First-principles data

According to r²SCAN+rVV10, Pb₃B₂O₆ in C2/m has a mean electron effective mass of 0.59 electron masses.
At the r²SCAN+rVV10 level, C₆H₁₈N₄O₇S₂ in P-1 shows a mean electron effective mass of 10.00 electron masses.
According to DFT-r2SCAN, sodium lithium barium hydride (NaLiBa₂H₆) in Fm-3m has a mean electron effective mass of 0.44 electron masses.
According to r²SCAN+rVV10, CsSi3As3 in Pbam has a mean electron effective mass of 0.39 electron masses.